{"formula": "H-passivated InN(0001̄)", "case": "reaction AlCl3(g) + H* → AlCl2* + HCl(g) (exchange with a surface group; the molecule's Cl atom bonds to the surface group's H atom, and the rest of the molecule stays on the surface) at a surface N atom, 3/4 ML H, 1.30 nm² supercell", "xc": "transition-state theory on r2SCAN+rVV10", "remark": "not checked against measurements; the products lie above the transition state", "base-10 logarithm of the rate constant (s⁻¹) at 400 °C, with the adsorbed state as the initial state": -7.7, "base-10 logarithm of the rate constant (s⁻¹) at 550 °C, with the adsorbed state as the initial state": -3.7, "base-10 logarithm of the rate constant (s⁻¹) at 700 °C, with the adsorbed state as the initial state": -0.9}
{"formula": "monoclinic hafnium dioxide", "case": "complex of substitutional titanium on the hafnium site and substitutional barium on the hafnium site (Ti_Hf–Ba_Hf), charge -3, spin 1/2, about C1 symmetry, nucleus: Ti with 6 O at 1.83 to 2.24 Å, part of the defect and with the most spin", "xc": "r2SCAN on HSE06 geometries", "remark": "transition-metal guests' couplings missed their lab check; the orbital term is left out, and may be large; in a test radical the isotropic part was over 25% off the all-electron value", "⁴⁷Ti anisotropic hyperfine coupling b (A∥ = a + 2b) [MHz]": 16.2}
{"formula": "gas-phase ligand exchange Pt(MeCp)(CH3)3 + GeH4 → PtH(MeCp)(CH3)2 + GeH3CH3", "xc": "ωB97M-V on a saddle from the learned potential OrbMol-v2", "remark": "not checked against measurements; DFT didn't confirm this saddle", "electronic energy of the singlet transition state relative to the separated reactants [kJ/mol]": 148.0}
{"formula": "Ge(110) with one H on each top Ge atom", "case": "etch step (*Ge)(*GeH)2GeH + F(g) → (*Ge)(*GeH)2Ge• + HF(g) (F• taking H), simulation cell with a 1.36 nm² cross-section parallel to the surface", "xc": "RPBE//r2SCAN+rVV10", "remark": "not checked against measurements", "ΔE (separated reactants → separated products) [eV]": -3.03, "ΔE from separated reactants to adsorbed products, prior to desorption [eV]": -3.07, "energy of the desorbed gaseous product relative to its adsorbed state [eV]": 0.04}
{"formula": "bare GaN(10-10)", "case": "gain peak (mostly the Mo-O stretch of O bonded to Mo) in the infrared difference spectrum (after less before, reacting groups only, field normal to the surface, 20 cm-1 line width) of the step MoO2Cl2 → MoO2Cl* + Cl*, 1.0 nm² cell", "xc": "r2SCAN+rVV10", "remark": "not checked against measurements; the product may have lower forms", "IR band strength gained per cell, quoted for a single line with the same peak height [km/mol]": 46}
{"formula": "tungsten semicarbide (W₂C)", "sg": "P3̄1m, #162", "case": "vacancy-assisted tin migration, substituting for W, as a complex with a vacant W site", "xc": "RPBE on r2SCAN geometries", "remark": "not checked against measurements; activation energies built on it missed their lab check", "migration energy in the (001) plane [eV]": 3.67, "Em (3D), upper bound [eV]": 3.98, "highest saddle-point energy for solute jumps, relative to the most stable solute–vacancy pair [eV]": 3.67}
{"formula": "HfF₄ (amorphous)", "case": "ligand transfer F* + Al(C2H5)3 → C2H5* + AlF(C2H5)2, which hands C2H5 to a top Hf atom (originally bonded to 6 F), simulation cell with a 1.39 nm² cross-section parallel to the surface", "xc": "HSE06-D3(BJ)//r2SCAN+rVV10", "remark": "r2SCAN+rVV10 missed its lab check on barriers; a higher saddle may lie on the way; a lower path may exist; one site of one small amorphous model", "E(TS) − E(adsorbed state) [eV]": 0.35, "transition-state energy relative to the separated reactants [eV]": -1.10, "energy barrier of the back reaction from the adsorbed products [eV]": 0.75}
{"formula": "a-In-Sn-Zn-O (In:Sn:Zn = 1:1:1) containing an H_i defect", "case": "mean across O sites with 3 Sn in the first coordination shell", "xc": "r²SCAN", "remark": "a learned potential made the glass; not checked against measurements", "E − ⟨E⟩ over O sites at q = +1 [eV]": 0.25}
{"formula": "HCl-treated α-cristobalite SiO₂(101), 4.9 single silanols and 2.5 added HCl per nm²", "case": "one impact of a neutral 50 eV Ar atom, incident along the normal, on a line that passes 1.64 Å from O 0.3 Å below the top and 1.97 Å from H at the top, slab at 0 K, depths below the host's highest atom, negative above it", "xc": "r2SCAN molecular dynamics", "remark": "one trajectory, not a mean", "r(projectile–nearest atom) at t = 26.1 fs [Å]": 1.89, "r(projectile–nearest atom) at t = 30.5 fs [Å]": 2.12, "r(projectile–nearest atom) at t = 40.1 fs [Å]": 1.55, "r(projectile–nearest atom) at t = 49.9 fs [Å]": 2.12, "r(projectile–nearest atom) at t = 106.9 fs [Å]": 2.04, "r(projectile–nearest atom) at t = 285.9 fs [Å]": 2.58}
{"formula": "(0001) face of beta-Si₃N₄ carrying 6.0 NH₂ and 6.0 NH groups per square nanometer", "case": "etch step (*N)2(*NH)SiCl + HCl(g) → (*N)(*NH)SiCl2 + *NH (HCl breaking the Si-N back bond (to *N)), computational cell spanning 1.50 nm² in the surface plane", "xc": "HSE06-D3(BJ)//r2SCAN+rVV10", "remark": "r2SCAN+rVV10 missed its lab check on barriers; a higher saddle may lie on the way; a proton is already shared or passed in the adsorbed state; the saddle covers only part of the step", "E_act (adsorbed reactants → TS) [eV]": 3.16}
{"formula": "distorted cubic TaN(100) without adsorbates", "case": "surface Ta atom (bonded to 5 N, and to C of the adsorbate; 0.5 Å below the adsorbate-free surface's top heavy atom; one of 2 alike) beside intact adsorbed Ru(EtCp)2, coverage 0.65 × 10¹⁴ cm⁻²", "xc": "r2SCAN+rVV10", "remark": "the thin slab distorts; the surface is metastable, as it has a lower form; a lower magnetic state wasn't used; partly dissociated, with a bond stretched by over 18%; a bond of the surface opens", "smallest bond length d(Ta–N) [Å]": 2.16, "longest Ta–N bond length [Å]": 2.30, "Ta–C bond length to the adsorbate [Å]": 2.27}
{"formula": "bixbyite indium sesquioxide", "sg": "Ia3̄, #206", "case": "complex of substitutional gallium on the indium site and substitutional carbon on the oxygen site (Ga_In–C_O), charge +3, spin 1/2, on the In site with 6 O at a mean 2.19 Å, about C1 symmetry, nucleus: In with 5 O at 2.09 to 2.31 Å, 3.4 Å from the atom with the most spin", "xc": "PBEsol on HSE06 geometries", "remark": "probably depends on the cell's size; the isotropic part lacks core polarization", "Fermi contact hyperfine parameter a of ¹¹⁵In [MHz]": 250, "axial hyperfine parameter b for indium-115 (with A∥ = a + 2b) [MHz]": 0.79}
{"formula": "Sr-Ta co-doped m-Hf₀.₅Zr₀.₅O₂ (P21/c), 6.25 cat% Sr and 12.5 cat% Ta", "case": "unstressed, disorder represented by a single Hf₁₃Zr₁₃Ta₄Sr₂O₆₄ quasirandom cell", "xc": "GGA-PBEsol", "remark": "not checked against measurements", "ε∞ (mean)": 5.18}
{"formula": "Ru₂Al₃", "sg": "I4/mmm, #139", "case": "vacancy-assisted osmium migration, substitutional on the Al site, paired with an Al vacancy, chemical potentials limited by the elemental phases or spontaneous vacancy formation, competing compounds neglected", "xc": "RPBE on r2SCAN geometries", "remark": "the same calculation in r2SCAN missed its lab check; an upper bound; diffusion in real samples may be far faster", "activation energy for diffusion including vacancy formation in the ruthenium-rich limit [eV]": 2.13, "activation energy for diffusion including vacancy formation in the aluminum-rich limit [eV]": 3.26}
{"formula": "amorphous In-Zn oxide (In:Zn = 1:2)", "case": "O atom (bonded to 2 In and 1 Zn; 2.76 Å from the defect) at interstitial H (charge +1; as a hydroxyl; nearest metals Zn at 2.4 Å, Zn at 2.5 Å, Zn at 2.6 Å, In at 2.7 Å and Zn at 3.0 Å)", "xc": "r²SCAN", "remark": "such values missed their lab check; a learned potential made the glass", "¹⁷O C_Q [MHz]": 4.36, "quadrupolar asymmetry parameter ηQ": 0.45}
{"formula": "interstitial carbon near the interface between amorphous Al₂O₃ and the underlying amorphous InGaZn₄O₇", "case": "5.7 Å into the amorphous InGaZn4O7 from interface 2, bonded to 3 O at charge +4, bonded to 1 In + 2 O at charge +2", "xc": "r²SCAN", "remark": "one site in one model; shallow levels aren't counted; includes a wider rearrangement of the stack; its depth differs with its charge", "q for E_VBM ≤ EF ≤ E_CBM in a-InGaZn₄O₇ [e]": 4}
{"formula": "SiHCl₃ adsorbed on the (010) surface of NiSi with mixed Ni/Si termination (lattice parameters b < a < c)", "xc": "rev-vdW-DF2", "remark": "some starts fell apart, so it may be short-lived", "adsorption-induced change in zero-point energy [eV]": -0.03, "net charge of the adsorbed species by Bader analysis [e]": -0.93, "ΔWF on adsorption, 1.16 nm² per adsorbate [eV]": 0.23, "harmonic ν_max of the adsorbate [cm-1]": 1370}
{"formula": "aluminum nitride (AlN)", "case": "complex of substitutional silicon on the aluminum site and substitutional sulfur on the nitrogen site (Si_Al–S_N), charge +1, spin 1/2, about Cs symmetry, nucleus: Si with 3 N at 1.77 to 1.78 Å and 1 S at 2.30 Å, part of the defect and with the most spin", "xc": "DD-PBE0 on HSE06 geometries", "∫(ρ↑ − ρ↓) dV over the atom's Voronoi cell [electrons]": 0.382}
{"formula": "amorphous indium gallium zinc oxide with an atomic ratio of In:Ga:Zn = 10:1:1", "case": "O atom (bonded to 3 In and 1 Zn; 3.06 Å from the defect) at interstitial H (charge +1; as a hydroxyl; nearest metals In at 2.8 Å, In at 2.9 Å, In at 2.9 Å, In at 3.0 Å and In at 3.0 Å)", "xc": "r²SCAN", "remark": "not checked against measurements; a learned potential made the glass; includes a lasting rearrangement of the glass; without the cell's charged background, about 0.2 eV higher per unit of positive charge; with the core hole its sign may differ", "O 1s binding energy shift without final-state effects, relative to the O average in the defect-free film [eV]": -0.22, "initial-state chemical shift of the O 1s XPS binding energy from the same atom's defect-free value [eV]": -0.06}
{"formula": "wet-etch step in which aqueous OH⁻ cleaves SiH(OH)₂-H at the Si-H bond", "case": "microsolvated by 3 extra waters, 1 mol/L etchant, associative route", "xc": "DLPNO-CCSD(T)/CBS//B3LYP-D4 plus ωB97M-V/SMD solvation", "remark": "this method missed its lab check", "relative Gibbs energy of the post-reaction complex (25 °C, separated reactants as zero) [kJ/mol]": -102.2}
{"formula": "silicon (Si)", "case": "complex of the nitrogen interstitial and germanium on a lattice site (Nᵢ–Ge_Si), net magnetization 0 μB (q = +1), 1 μB (q = 0)", "xc": "HSE", "remark": "such values missed their lab check", "luminescence band width at 0 K for capture of a hole by the defect with charge 0 [eV]": 0.13}
{"formula": "3C-silicon carbide", "case": "substitutional magnesium on the silicon site (Mg_Si), 3C polytype, charge -1, spin 1/2, about C3v symmetry, nucleus: Si with 4 C at 1.82 to 1.90 Å, 3.78 Å from the atom with the most spin, mean of 6 alike", "xc": "HSE", "remark": "the isotropic part lacks core polarization", "smallest-magnitude principal value of the ²⁹Si hyperfine tensor [MHz]": 2.16, "²⁹Si A-tensor principal component of second-largest magnitude [MHz]": 2.77, "largest-magnitude principal component of A(²⁹Si) [MHz]": 2.87}
{"formula": "InGaZnO4 (R3m) with Pb on 11.1% of the In sites (1.4×10²¹ cm⁻³)", "case": "crystal with Ga and Zn in separate layers, periodic array of neutral dopants, at the undoped r2SCAN lattice, no spin-orbit coupling", "xc": "TASK on r2SCAN geometries", "remark": "not checked against measurements", "calculated average minority-spin in-gap impurity band energy relative to the VBM [eV]": 2.15, "calculated low-energy edge of the spin-minority impurity band (IB) in the forbidden gap, measured from the VB top [eV]": 1.79, "calculated minority-spin in-gap impurity band maximum above the valence band edge [eV]": 2.23, "in-gap impurity band (IB) occupancy for minority spin [%]": 0.0, "Pb site-projected character of the minority-spin impurity band (IB) within the bandgap [%]": 36, "fraction of the minority-spin in-gap impurity band localized on the nearest neighbors of Pb [%]": 50}
{"formula": "macedonite (lead titanium oxide)", "case": "substitutional lithium on the titanium site (Li_Ti), under the most favourable growth conditions for the dopant, Δμ_Li = -2.95 eV and Δμ_Ti = -8.05 eV relative to the elemental phases", "xc": "r2SCAN with HSE06 band edges", "remark": "not checked against measurements", "energy of formation for net charge -3 with the electron chemical potential at the VBM [eV]": 4.49, "formation energy for EF in the middle of the band gap [eV]": -0.10}